crystal; space group; system; functional; remark; result
cubic Sc2O3; -; silver interstitial; DD-RSH-CAM; "a further charge may be stable; a lower state may be missing; this method missed its lab check"; highest stable charge 3 e
zinc-blende GeSi; F-43m; vanadium (V, which isn't a vacancy) on Si's site; HSE06; this method missed its lab check; "highest stable charge 0.00 e; lowest stable charge -1 e"
MgZnSe2; P-4m2; Mo on Zn's site, an ordered alloy; DD-RSH-CAM; -; "highest stable charge 2 e; lowest stable charge -1 e"
alpha-MoTe2; -; cobalt interstitial; HSE06; "a lower state may be missing; this method missed its lab check"; "highest stable charge 1 e; lowest stable charge -1 e"